Computed values

[r²SCAN on HSE06 geometries] wurtzite gallium nitride (P63mc, #186), silver substituting for gallium (Ag(Ga)), charge 0, spin 1, about Cs symmetry, nucleus: Ga with 4 N at 1.93 to 1.95 Å, 1.93 Å from the atom with the most spin, mean of 2 alike (remark: the isotropic part lacks core polarization; in a test radical the isotropic part was over 25% off the all-electron value): Fermi contact term for ⁶⁹Ga = -36.1 MHz, b(⁶⁹Ga) (axial hf term, A∥ = a + 2b) = -0.53 MHz